Crystal & Symmetry & Theory & Remark & Bulk modulus [GPa] \\
\hline
CsScS$_2$ & R-3m, rhombohedral & SevenNet-l3i5 (machine-learned potential) & - & 47 \\
BaCdCu$_2$Zn & I-4m2, tetragonal & GGA-PBEsol & doubtful: it relaxed to a cell whose proportions differ from the given one's by over 8% & 56 \\